First-principles data

| crystal | space group | system | theory | remark | result | lab value |
|---|---|---|---|---|---|---|
| Ni5O8 | R-3m | temperature: 300 | HSE06 | without scattering by spins | lattice thermal conductivity along the most conductive direction at room temperature from the Boltzmann transport equation with HSE06 37.57 W/(m·K); mean phonon thermal conductivity κph at room temperature for isotopically pure material (Boltzmann transport, HSE06) 30.07 W/(m·K); 300 K lattice thermal conductivity (LTC) along a from the Peierls–Boltzmann equation using HSE06 37.57 W/(m·K); phononic thermal conductivity κph parallel to the crystallographic b axis at room temperature from the BTE at the HSE06 level 37.57 W/(m·K); c-axis lattice thermal conductivity at room temperature from the Boltzmann transport equation with HSE06 11.95 W/(m·K) | - |
| trigonal PtCo4TiHf4CaSb6 | P3m1, #156 | temperature: 300 | HSE06 | k-mesh untested | lattice thermal conductivity along the most conductive direction at room temperature from the Boltzmann transport equation with HSE06 8.25 W/(m·K); mean phonon thermal conductivity κph at room temperature for isotopically pure material (Boltzmann transport, HSE06) 6.37 W/(m·K); 300 K lattice thermal conductivity (LTC) along a from the Peierls–Boltzmann equation using HSE06 8.25 W/(m·K); phononic thermal conductivity κph parallel to the crystallographic b axis at room temperature from the BTE at the HSE06 level 8.25 W/(m·K); c-axis lattice thermal conductivity at room temperature from the Boltzmann transport equation with HSE06 2.42 W/(m·K) | - |
| triclinic Re2SeS3 | P-1, #2 | temperature: 300 | HSE06+D3 | - | lattice thermal conductivity along the most conductive direction at room temperature from the Boltzmann transport equation with HSE06 63.51 W/(m·K); mean phonon thermal conductivity κph at room temperature for isotopically pure material (Boltzmann transport, HSE06) 39.24 W/(m·K); HSE06-BTE ratio of four-phonon to total scattering for heat-conducting modes at room temperature 1.4 %; thermal-conductivity-weighted median phonon mean free path at room temperature from HSE06 BTE calculations 192.5 nm; 300 K lattice thermal conductivity (LTC) along a from the Peierls–Boltzmann equation using HSE06 62.51 W/(m·K); phononic thermal conductivity κph parallel to the crystallographic b axis at room temperature from the BTE at the HSE06 level 49.63 W/(m·K) | - |
| cubic SnBaO3 | Pm-3m, #221 | temperature: 300 | HSE06 | - | lattice thermal conductivity along the most conductive direction at room temperature from the Boltzmann transport equation with HSE06 8.01 W/(m·K); mean phonon thermal conductivity κph at room temperature for isotopically pure material (Boltzmann transport, HSE06) 8.09 W/(m·K); HSE06-BTE ratio of four-phonon to total scattering for heat-conducting modes at room temperature 13.6 %; thermal-conductivity-weighted median phonon mean free path at room temperature from HSE06 BTE calculations 11.5 nm; 300 K lattice thermal conductivity (LTC) along a from the Peierls–Boltzmann equation using HSE06 8.01 W/(m·K); phononic thermal conductivity κph parallel to the crystallographic b axis at room temperature from the BTE at the HSE06 level 8.01 W/(m·K) | thermal conductivity = 9.7 W/(m K) (cubic, ceramic, 298 K, about 95% dense, laser flash) |
| UV(BO3)2 | R-3 | temperature: 300, grain: 50 | HSE06 | without scattering by spins | lattice thermal conductivity along the most conductive direction at room temperature from the Boltzmann transport equation with HSE06 8.50 W/(m·K); mean phonon thermal conductivity κph at room temperature for isotopically pure material (Boltzmann transport, HSE06) 8.10 W/(m·K); 300 K lattice thermal conductivity (LTC) along a from the Peierls–Boltzmann equation using HSE06 8.50 W/(m·K); phononic thermal conductivity κph parallel to the crystallographic b axis at room temperature from the BTE at the HSE06 level 8.50 W/(m·K); c-axis lattice thermal conductivity at room temperature from the Boltzmann transport equation with HSE06 7.08 W/(m·K) | - |
| Ca2HgAsP | Cmc21 | temperature: 300 | HSE06 | - | lattice thermal conductivity along the most conductive direction at room temperature from the Boltzmann transport equation with HSE06 0.97 W/(m·K); mean phonon thermal conductivity κph at room temperature for isotopically pure material (Boltzmann transport, HSE06) 0.76 W/(m·K); HSE06-BTE ratio of four-phonon to total scattering for heat-conducting modes at room temperature 19.8 %; thermal-conductivity-weighted median phonon mean free path at room temperature from HSE06 BTE calculations 2.7 nm; 300 K lattice thermal conductivity (LTC) along a from the Peierls–Boltzmann equation using HSE06 0.97 W/(m·K); phononic thermal conductivity κph parallel to the crystallographic b axis at room temperature from the BTE at the HSE06 level 0.53 W/(m·K) | - |
| rhombohedral LaTlSe2 | R-3m, #166 | temperature: 300 | HSE06 | - | lattice thermal conductivity along the most conductive direction at room temperature from the Boltzmann transport equation with HSE06 1.15 W/(m·K); mean phonon thermal conductivity κph at room temperature for isotopically pure material (Boltzmann transport, HSE06) 1.00 W/(m·K); HSE06-BTE ratio of four-phonon to total scattering for heat-conducting modes at room temperature 25.2 %; thermal-conductivity-weighted median phonon mean free path at room temperature from HSE06 BTE calculations 4.1 nm; 300 K lattice thermal conductivity (LTC) along a from the Peierls–Boltzmann equation using HSE06 1.15 W/(m·K); phononic thermal conductivity κph parallel to the crystallographic b axis at room temperature from the BTE at the HSE06 level 1.15 W/(m·K) | - |
| rhombohedral Sn2CuPt3Hf3NaSb2 | R3m, #160 | temperature: 300 | HSE06 | - | lattice thermal conductivity along the most conductive direction at room temperature from the Boltzmann transport equation with HSE06 7.38 W/(m·K); mean phonon thermal conductivity κph at room temperature for isotopically pure material (Boltzmann transport, HSE06) 5.80 W/(m·K); HSE06-BTE ratio of four-phonon to total scattering for heat-conducting modes at room temperature 4.7 %; thermal-conductivity-weighted median phonon mean free path at room temperature from HSE06 BTE calculations 33.4 nm; 300 K lattice thermal conductivity (LTC) along a from the Peierls–Boltzmann equation using HSE06 7.38 W/(m·K); phononic thermal conductivity κph parallel to the crystallographic b axis at room temperature from the BTE at the HSE06 level 7.38 W/(m·K) | - |
| Ca2V2O7 | P21/c | temperature: 300 | HSE06 | - | lattice thermal conductivity along the most conductive direction at room temperature from the Boltzmann transport equation with HSE06 2.27 W/(m·K); mean phonon thermal conductivity κph at room temperature for isotopically pure material (Boltzmann transport, HSE06) 1.96 W/(m·K); HSE06-BTE ratio of four-phonon to total scattering for heat-conducting modes at room temperature 15.8 %; thermal-conductivity-weighted median phonon mean free path at room temperature from HSE06 BTE calculations 19.6 nm; 300 K lattice thermal conductivity (LTC) along a from the Peierls–Boltzmann equation using HSE06 2.22 W/(m·K); phononic thermal conductivity κph parallel to the crystallographic b axis at room temperature from the BTE at the HSE06 level 1.67 W/(m·K) | - |
| rhombohedral Ga4ZnP4S | R3m, #160 | temperature: 300 | HSE06 | - | lattice thermal conductivity along the most conductive direction at room temperature from the Boltzmann transport equation with HSE06 39.60 W/(m·K); mean phonon thermal conductivity κph at room temperature for isotopically pure material (Boltzmann transport, HSE06) 38.99 W/(m·K); HSE06-BTE ratio of four-phonon to total scattering for heat-conducting modes at room temperature 10.9 %; thermal-conductivity-weighted median phonon mean free path at room temperature from HSE06 BTE calculations 529.7 nm; 300 K lattice thermal conductivity (LTC) along a from the Peierls–Boltzmann equation using HSE06 39.60 W/(m·K); phononic thermal conductivity κph parallel to the crystallographic b axis at room temperature from the BTE at the HSE06 level 39.60 W/(m·K) | - |
| wurtzite MgS | P63mc | temperature: 300 | HSE06 | - | lattice thermal conductivity along the most conductive direction at room temperature from the Boltzmann transport equation with HSE06 40.59 W/(m·K); mean phonon thermal conductivity κph at room temperature for isotopically pure material (Boltzmann transport, HSE06) 41.60 W/(m·K); HSE06-BTE ratio of four-phonon to total scattering for heat-conducting modes at room temperature 13.9 %; thermal-conductivity-weighted median phonon mean free path at room temperature from HSE06 BTE calculations 68.4 nm; 300 K lattice thermal conductivity (LTC) along a from the Peierls–Boltzmann equation using HSE06 38.68 W/(m·K); phononic thermal conductivity κph parallel to the crystallographic b axis at room temperature from the BTE at the HSE06 level 38.68 W/(m·K) | - |
| tetragonal Cd2SeS | P-4m2, #115 | temperature: 300, grain: 1000 | HSE06 | - | lattice thermal conductivity along the most conductive direction at room temperature from the Boltzmann transport equation with HSE06 11.94 W/(m·K); mean phonon thermal conductivity κph at room temperature for isotopically pure material (Boltzmann transport, HSE06) 12.18 W/(m·K); HSE06-BTE ratio of four-phonon to total scattering for heat-conducting modes at room temperature 32.5 %; thermal-conductivity-weighted median phonon mean free path at room temperature from HSE06 BTE calculations 347.0 nm; 300 K lattice thermal conductivity (LTC) along a from the Peierls–Boltzmann equation using HSE06 11.94 W/(m·K); phononic thermal conductivity κph parallel to the crystallographic b axis at room temperature from the BTE at the HSE06 level 11.94 W/(m·K) | - |
| SiTe2O8 | C2 | - | HSE06 | - | lattice thermal conductivity along the most conductive direction at room temperature from the Boltzmann transport equation with HSE06 24.84 W/(m·K) | - |
| monoclinic GaSi3C3N | Pm, #6 | - | HSE06 | - | lattice thermal conductivity along the most conductive direction at room temperature from the Boltzmann transport equation with HSE06 199.63 W/(m·K) | - |
| triclinic LiPtO5As | P-1, #2 | - | HSE06 | - | lattice thermal conductivity along the most conductive direction at room temperature from the Boltzmann transport equation with HSE06 10.73 W/(m·K) | - |
| rhombohedral Nb3TaLi4O12 | R3, #146 | - | HSE06 | - | lattice thermal conductivity along the most conductive direction at room temperature from the Boltzmann transport equation with HSE06 3.50 W/(m·K) | - |
| tetragonal CdAg2O4 | I41/amd, #141 | - | HSE06 | - | lattice thermal conductivity along the most conductive direction at room temperature from the Boltzmann transport equation with HSE06 22.63 W/(m·K) | - |
| ZnBe3Te4 | P-43m | temperature: 300 | HSE06 | - | lattice thermal conductivity along the most conductive direction at room temperature from the Boltzmann transport equation with HSE06 25.66 W/(m·K); mean phonon thermal conductivity κph at room temperature for isotopically pure material (Boltzmann transport, HSE06) 29.16 W/(m·K); HSE06-BTE ratio of four-phonon to total scattering for heat-conducting modes at room temperature 8.0 %; thermal-conductivity-weighted median phonon mean free path at room temperature from HSE06 BTE calculations 160.7 nm; 300 K lattice thermal conductivity (LTC) along a from the Peierls–Boltzmann equation using HSE06 25.66 W/(m·K); phononic thermal conductivity κph parallel to the crystallographic b axis at room temperature from the BTE at the HSE06 level 25.66 W/(m·K) | - |
| tetragonal PbTiO3 | P4mm | temperature: 300 | HSE06 | - | lattice thermal conductivity along the most conductive direction at room temperature from the Boltzmann transport equation with HSE06 6.68 W/(m·K); mean phonon thermal conductivity κph at room temperature for isotopically pure material (Boltzmann transport, HSE06) 5.59 W/(m·K); HSE06-BTE ratio of four-phonon to total scattering for heat-conducting modes at room temperature 14.0 %; thermal-conductivity-weighted median phonon mean free path at room temperature from HSE06 BTE calculations 26.6 nm; 300 K lattice thermal conductivity (LTC) along a from the Peierls–Boltzmann equation using HSE06 6.68 W/(m·K); phononic thermal conductivity κph parallel to the crystallographic b axis at room temperature from the BTE at the HSE06 level 6.68 W/(m·K) | thermal conductivity = 2 W/(m K) (single crystal) |
| tetragonal PtPdS2 | P42/m, #84 | - | HSE06 | - | lattice thermal conductivity along the most conductive direction at room temperature from the Boltzmann transport equation with HSE06 32.22 W/(m·K) | - |
| Mg2BN2Cl | R-3m | temperature: 300 | HSE06 | - | lattice thermal conductivity along the most conductive direction at room temperature from the Boltzmann transport equation with HSE06 10.38 W/(m·K); mean phonon thermal conductivity κph at room temperature for isotopically pure material (Boltzmann transport, HSE06) 8.96 W/(m·K); HSE06-BTE ratio of four-phonon to total scattering for heat-conducting modes at room temperature 25.8 %; thermal-conductivity-weighted median phonon mean free path at room temperature from HSE06 BTE calculations 8.2 nm; 300 K lattice thermal conductivity (LTC) along a from the Peierls–Boltzmann equation using HSE06 10.38 W/(m·K); phononic thermal conductivity κph parallel to the crystallographic b axis at room temperature from the BTE at the HSE06 level 10.38 W/(m·K) | - |
| chalcopyrite BeSiN2 | I-42d, #122 | temperature: 300 | HSE06 | - | lattice thermal conductivity along the most conductive direction at room temperature from the Boltzmann transport equation with HSE06 216.71 W/(m·K); mean phonon thermal conductivity κph at room temperature for isotopically pure material (Boltzmann transport, HSE06) 198.40 W/(m·K); HSE06-BTE ratio of four-phonon to total scattering for heat-conducting modes at room temperature 2.0 %; thermal-conductivity-weighted median phonon mean free path at room temperature from HSE06 BTE calculations 187.0 nm; 300 K lattice thermal conductivity (LTC) along a from the Peierls–Boltzmann equation using HSE06 175.97 W/(m·K); phononic thermal conductivity κph parallel to the crystallographic b axis at room temperature from the BTE at the HSE06 level 175.97 W/(m·K) | - |
| cubic PtSiS | P213, #198 | temperature: 300 | HSE06 | - | lattice thermal conductivity along the most conductive direction at room temperature from the Boltzmann transport equation with HSE06 47.23 W/(m·K); mean phonon thermal conductivity κph at room temperature for isotopically pure material (Boltzmann transport, HSE06) 48.61 W/(m·K); HSE06-BTE ratio of four-phonon to total scattering for heat-conducting modes at room temperature 3.0 %; thermal-conductivity-weighted median phonon mean free path at room temperature from HSE06 BTE calculations 264.5 nm; 300 K lattice thermal conductivity (LTC) along a from the Peierls–Boltzmann equation using HSE06 47.23 W/(m·K); phononic thermal conductivity κph parallel to the crystallographic b axis at room temperature from the BTE at the HSE06 level 47.23 W/(m·K) | - |
| orthorhombic SnZrO4 | Pmmm, #47 | temperature: 300 | HSE06 | - | lattice thermal conductivity along the most conductive direction at room temperature from the Boltzmann transport equation with HSE06 32.28 W/(m·K); mean phonon thermal conductivity κph at room temperature for isotopically pure material (Boltzmann transport, HSE06) 25.79 W/(m·K); HSE06-BTE ratio of four-phonon to total scattering for heat-conducting modes at room temperature 4.6 %; thermal-conductivity-weighted median phonon mean free path at room temperature from HSE06 BTE calculations 50.4 nm; 300 K lattice thermal conductivity (LTC) along a from the Peierls–Boltzmann equation using HSE06 21.78 W/(m·K); phononic thermal conductivity κph parallel to the crystallographic b axis at room temperature from the BTE at the HSE06 level 21.17 W/(m·K) | - |
| hexagonal CoPbSiO4 | P63, #173 | temperature: 300 | HSE06 | without scattering by spins | lattice thermal conductivity along the most conductive direction at room temperature from the Boltzmann transport equation with HSE06 1.06 W/(m·K); mean phonon thermal conductivity κph at room temperature for isotopically pure material (Boltzmann transport, HSE06) 1.05 W/(m·K); 300 K lattice thermal conductivity (LTC) along a from the Peierls–Boltzmann equation using HSE06 1.03 W/(m·K); phononic thermal conductivity κph parallel to the crystallographic b axis at room temperature from the BTE at the HSE06 level 1.03 W/(m·K); c-axis lattice thermal conductivity at room temperature from the Boltzmann transport equation with HSE06 1.06 W/(m·K) | - |
| orthorhombic HfRbCsO3 | Pnma, #62 | temperature: 300 | HSE06 | - | lattice thermal conductivity along the most conductive direction at room temperature from the Boltzmann transport equation with HSE06 1.98 W/(m·K); mean phonon thermal conductivity κph at room temperature for isotopically pure material (Boltzmann transport, HSE06) 1.19 W/(m·K); HSE06-BTE ratio of four-phonon to total scattering for heat-conducting modes at room temperature 15.9 %; thermal-conductivity-weighted median phonon mean free path at room temperature from HSE06 BTE calculations 2.4 nm; 300 K lattice thermal conductivity (LTC) along a from the Peierls–Boltzmann equation using HSE06 0.83 W/(m·K); phononic thermal conductivity κph parallel to the crystallographic b axis at room temperature from the BTE at the HSE06 level 1.98 W/(m·K) | - |
| orthorhombic CuKO2 | Cmcm, #63 | temperature: 300 | HSE06 | - | lattice thermal conductivity along the most conductive direction at room temperature from the Boltzmann transport equation with HSE06 14.90 W/(m·K); mean phonon thermal conductivity κph at room temperature for isotopically pure material (Boltzmann transport, HSE06) 6.63 W/(m·K); HSE06-BTE ratio of four-phonon to total scattering for heat-conducting modes at room temperature 15.6 %; thermal-conductivity-weighted median phonon mean free path at room temperature from HSE06 BTE calculations 8.2 nm; 300 K lattice thermal conductivity (LTC) along a from the Peierls–Boltzmann equation using HSE06 1.82 W/(m·K); phononic thermal conductivity κph parallel to the crystallographic b axis at room temperature from the BTE at the HSE06 level 2.87 W/(m·K) | - |
| orthorhombic Al2O3 | Cmc21, #36 | temperature: 300 | HSE06 | - | lattice thermal conductivity along the most conductive direction at room temperature from the Boltzmann transport equation with HSE06 37.37 W/(m·K); mean phonon thermal conductivity κph at room temperature for isotopically pure material (Boltzmann transport, HSE06) 31.89 W/(m·K); HSE06-BTE ratio of four-phonon to total scattering for heat-conducting modes at room temperature 13.0 %; thermal-conductivity-weighted median phonon mean free path at room temperature from HSE06 BTE calculations 75.0 nm; 300 K lattice thermal conductivity (LTC) along a from the Peierls–Boltzmann equation using HSE06 24.25 W/(m·K); phononic thermal conductivity κph parallel to the crystallographic b axis at room temperature from the BTE at the HSE06 level 33.89 W/(m·K) | Al2O3 (corundum, R-3c): thermal conductivity = 0.3 W/(cm K) (in the basal plane, 298 K) |
| orthorhombic YRb2F5 | Pnma, #62 | temperature: 300 | HSE06 | - | lattice thermal conductivity along the most conductive direction at room temperature from the Boltzmann transport equation with HSE06 1.20 W/(m·K); mean phonon thermal conductivity κph at room temperature for isotopically pure material (Boltzmann transport, HSE06) 0.84 W/(m·K); HSE06-BTE ratio of four-phonon to total scattering for heat-conducting modes at room temperature 19.0 %; thermal-conductivity-weighted median phonon mean free path at room temperature from HSE06 BTE calculations 6.3 nm; 300 K lattice thermal conductivity (LTC) along a from the Peierls–Boltzmann equation using HSE06 0.62 W/(m·K); phononic thermal conductivity κph parallel to the crystallographic b axis at room temperature from the BTE at the HSE06 level 1.20 W/(m·K) | - |
| monoclinic Ga3BaLiN4 | P2/m, #10 | temperature: 300 | HSE06 | - | lattice thermal conductivity along the most conductive direction at room temperature from the Boltzmann transport equation with HSE06 10.76 W/(m·K); mean phonon thermal conductivity κph at room temperature for isotopically pure material (Boltzmann transport, HSE06) 5.89 W/(m·K); HSE06-BTE ratio of four-phonon to total scattering for heat-conducting modes at room temperature 9.0 %; thermal-conductivity-weighted median phonon mean free path at room temperature from HSE06 BTE calculations 16.8 nm; 300 K lattice thermal conductivity (LTC) along a from the Peierls–Boltzmann equation using HSE06 4.02 W/(m·K); phononic thermal conductivity κph parallel to the crystallographic b axis at room temperature from the BTE at the HSE06 level 10.76 W/(m·K) | - |
| orthorhombic ScAsS3 | Pnma, #62 | temperature: 300 | HSE06 | - | lattice thermal conductivity along the most conductive direction at room temperature from the Boltzmann transport equation with HSE06 10.54 W/(m·K); mean phonon thermal conductivity κph at room temperature for isotopically pure material (Boltzmann transport, HSE06) 5.06 W/(m·K); HSE06-BTE ratio of four-phonon to total scattering for heat-conducting modes at room temperature 4.8 %; thermal-conductivity-weighted median phonon mean free path at room temperature from HSE06 BTE calculations 42.3 nm; 300 K lattice thermal conductivity (LTC) along a from the Peierls–Boltzmann equation using HSE06 2.76 W/(m·K); phononic thermal conductivity κph parallel to the crystallographic b axis at room temperature from the BTE at the HSE06 level 10.54 W/(m·K) | - |
| orthorhombic BeMg3S4 | Pmn21, #31 | - | HSE06 | - | lattice thermal conductivity along the most conductive direction at room temperature from the Boltzmann transport equation with HSE06 19.78 W/(m·K) | - |